Simulation summary

WAu (Pm-3m) was studied in MACE-MPA-0 (machine-learned potential), where its formation energy equals 0.8 eV per atom.